First-principles data

At the TASK level, a regular As–As bond with 2 extra H near the interface of As-terminated GaAs(001) capped by Al2O3 (1.0 Å into the GaAs from its upper (001) interface with Al2O3, arsenic-terminated (interface 1)) (remark: one site in one model; shallow levels aren't counted) shows a q (E_VBM ≤ EF ≤ E_CBM, GaAs) of 0.00 e.